Simulation summary

We ran r²SCAN on Y on Sc's site in ScAl (Pm-3m) (rich limits set by the pure elements or spontaneous vacancies, ignoring other compounds) (remark: not checked against measurements) and found that its solution energy (Sc-rich, Y from bulk Y) is 0.26 eV and its solution energy (Al-rich, Y from bulk Y) is -0.72 eV.